[r2SCAN meta-GGA] Mo2Si3C5 [#8]: unit-cell edge length a = 5.696 Å, b = 15.28 Å, unit-cell edge length c = 3.179 Å
[r2SCAN meta-GGA] B13C2 [#166], B-site O (O_{B}) (next to 5 B and 1 C), on 1 of 52 sublattice sites: unit-cell edge length a = 5.639 Å, unit-cell edge length c = 12.25 Å, mean dopant-site bond length (CN = 6) = 1.898 Å, relative change in mean atomic volume = 0.606 %
[DFT (PBEsol)] YPt2Ni3 intermetallic [#191]: unit-cell edge length a = 5.014 Å, unit-cell edge length c = 4.131 Å
[HSE06 hybrid DFT] La3MnAlS7 (lanthanum manganese aluminum sulfide) [#173], La-site Y (Y_{La}), on 1 of 6 sublattice sites (remark: not the ground state): unit-cell edge length a = 10.12 Å, unit-cell edge length c = 6.152 Å, mean dopant-site bond length (CN = 11) = 3.151 Å, relative change in mean atomic volume = -1.512 %
[r2SCAN meta-GGA] Y2Ni4CuP3 (yttrium nickel copper phosphide) [#115]: unit-cell edge length a = 3.908 Å, unit-cell edge length c = 9.232 Å
[r2SCAN meta-GGA] Rb2OsF2Cl4 [#12]: unit-cell edge length a = 11.23 Å, b = 7.036 Å, unit-cell edge length c = 5.654 Å
[r2SCAN+D3(BJ)] SiS2 [P21/c], I substituting for S (site 2 of 2), 1 in 24: unit-cell edge length a = 6.327 Å, b = 7.794 Å, unit-cell edge length c = 5.932 Å, mean dopant-site bond length (CN = 2) = 2.694 Å, relative change in mean atomic volume = 4.842 %
[r2SCAN meta-GGA] PdAgSn4 intermetallic [#123], Sn-site Pb (Pb_{Sn}), on 1 of 16 sublattice sites: unit-cell edge length a = 4.661 Å, unit-cell edge length c = 6.698 Å, mean dopant-site bond length (CN = 10) = 3.169 Å, relative change in mean atomic volume = 0.677 %
[r2SCAN meta-GGA] InGaNAs [#26]: unit-cell edge length a = 3.816 Å, b = 6.542 Å, unit-cell edge length c = 5.985 Å, density ρ = 6.080 g/cm³, average nearest-neighbour interatomic distance = 2.144 Å, minimum interatomic distance = 1.963 Å
[r2SCAN meta-GGA] Ir2Rh9Co intermetallic [#123] (remark: not the ground state): unit-cell edge length a = 3.799 Å, unit-cell edge length c = 11.34 Å
[r2SCAN meta-GGA] polar orthorhombic ZrO2, Zr-site In (In_{Zr}), on 1 of 8 sublattice sites: unit-cell edge length a = 5.271 Å, b = 5.105 Å, unit-cell edge length c = 5.136 Å, mean dopant-site bond length (CN = 7) = 2.235 Å, relative change in mean atomic volume = 1.085 %
[r2SCAN meta-GGA] RhCu2In [P4/mmm], Ge substituting for In, 1 in 8: unit-cell edge length a = 3.767 Å, unit-cell edge length c = 3.951 Å, mean dopant-site bond length (CN = 12) = 2.651 Å, relative change in mean atomic volume = -1.188 %
[r2SCAN meta-GGA] V3Mo [Cmcm]: unit-cell edge length a = 6.047 Å, b = 8.474 Å, unit-cell edge length c = 4.307 Å, density ρ = 7.486 g/cm³, average nearest-neighbour interatomic distance = 2.560 Å, minimum interatomic distance = 2.554 Å
[r2SCAN meta-GGA] IrCu3 intermetallic [#166]: unit-cell edge length a = 2.624 Å, unit-cell edge length c = 25.00 Å, density ρ = 12.80 g/cm³, average nearest-neighbour interatomic distance = 2.540 Å, minimum interatomic distance = 2.513 Å
[HSE06 hybrid DFT] ecandrewsite (ZnTiO3), O-site C (C_{O}), on 1 of 24 sublattice sites: unit-cell edge length a = 5.080 Å, unit-cell edge length c = 14.04 Å, mean dopant-site bond length (CN = 4) = 2.136 Å, relative change in mean atomic volume = 1.256 %
[r2SCAN meta-GGA] Rb2MgCl2I2 [#139], I-site Br (Br_{I}), on 1 of 10 sublattice sites: unit-cell edge length a = 5.125 Å, unit-cell edge length c = 18.05 Å, avg. dopant–NN distance = 2.639 Å, relative change in mean atomic volume = -0.781 %
[r2SCAN meta-GGA] Cu2ZnSiSe2Te2 [#5]: unit-cell edge length a = 12.78 Å, b = 5.761 Å, unit-cell edge length c = 5.736 Å, β angle of the conventional unit cell = 115.9 degrees
[r2SCAN meta-GGA] Sc3NiGa3Si2 (scandium nickel gallium silicide) [#157]: unit-cell edge length a = 6.526 Å, unit-cell edge length c = 3.951 Å
[r2SCAN meta-GGA] Cd3ZnSn2O8 (cadmium zinc tin oxide) [#44]: unit-cell edge length a = 6.311 Å, b = 6.428 Å, unit-cell edge length c = 9.262 Å
[DFT (PBEsol)] InVO4-V, In-site Y (Y_{In}), on 1 of 4 sublattice sites: unit-cell edge length a = 4.803 Å, b = 5.563 Å, unit-cell edge length c = 4.979 Å, mean dopant-site bond length (CN = 6) = 2.273 Å, relative change in mean atomic volume = 0.804 %
[r2SCAN meta-GGA] ZrTi2V2N5 (zirconium titanium vanadium nitride) [#166], N-site C (C_{N}) (next to 6 V), on 1 of 20 sublattice sites: unit-cell edge length a = 3.013 Å, unit-cell edge length c = 36.86 Å, mean dopant-site bond length (CN = 6) = 2.038 Å, relative change in mean atomic volume = 0.369 %
[HSE06 hybrid DFT] SrMg2I6 (strontium magnesium iodide), I-site Cl (Cl_{I}) (next to 2 Mg and 1 Sr) in a sheet, on 1 of 18 sublattice sites: unit-cell edge length a = 4.308 Å, b = 22.86 Å, vertical height h between the lowest and highest atoms = 3.671 Å, mean dopant-site bond length (CN = 3) = 2.710 Å, relative change in area per atom = -1.428 %
[r2SCAN meta-GGA] Ga5AlP5As [P1], Te substituting for P (site 5 of 5), 1 in 10: unit-cell edge length a = 3.901 Å, b = 6.924 Å, unit-cell edge length c = 10.33 Å, mean dopant-site bond length (CN = 4) = 2.645 Å, relative change in mean atomic volume = 3.259 %
[r2SCAN meta-GGA] Cd6SSe3Te2 [Pm], Bi substituting for Te (site 1 of 2), 1 in 8: unit-cell edge length a = 7.603 Å, b = 4.399 Å, unit-cell edge length c = 10.88 Å, mean dopant-site bond length (CN = 4) = 2.818 Å, relative change in mean atomic volume = 0.170 %